compound & system & method & remark & log10 of the rate of crossing the barrier through the sheet in s⁻¹ (from where it lands from above, 25 °C) & log10 of the rate of crossing the barrier through the sheet in s⁻¹ (from where it lands from above, 400 °C) \\
\hline
one Br atom on free-standing monolayer h-BN with a single N vacancy & the relaxed defect's two sides differ, and one is called the upper & transition-state theory on HSE06-D3(BJ) on r²SCAN+rVV10 geometries & not checked against measurements; the atom probably desorbs more easily than it passes; assumes that the spin changes freely; rough, by a factor of ten or more; no tunnelling & -99.6 & -37.7 \\